First-principles data

With PBEsol+D3(BJ), we obtain for α-copper(I) tetrabromoaluminate(101) (#112) (10.0 Å thin film) (remark: doubtful: it includes the strain energy of another functional's geometry) a surface energy of 0.21 J/m².
With PET-OMat-S (machine-learned potential), we obtain for Al2 Ga1 P3(10-10) (#157) (17.3 Å thin film) a surface energy of 0.73 J/m².
Calculations on Sc1 Se2(001) (#12) (5.2 Å thin film) with DFT (r2SCAN) yield a surface energy of 0.24 J/m².
Calculations on Co1 Fe1 Ni3(110) (#63) (13.8 Å thin film) with EAM (force field) yield a surface energy of 2.03 J/m².
With MACE-MPA-0 (machine-learned potential), we obtain for Mg1 Nb2 S4(100) (#58) (8.6 Å thin film) a surface energy of 1.22 J/m².
Calculations on In2 N1 Ti6(111) (#225) (14.3 Å thin film) with PET-OMat-S (machine-learned potential) yield a surface energy of 1.50 J/m².
Calculations on Ga1 Mo1 Ta2(110) (#123) (4.7 Å thin film) with PET-MAD-S 1.6 (machine-learned potential) yield a surface energy of 2.17 J/m².
With r2SCAN+SOC, we obtain for Ge3 Se4(010) (#12) (5.6 Å thin film) (remark: doubtful: it includes the strain energy of another functional's geometry) a surface energy of 0.37 J/m².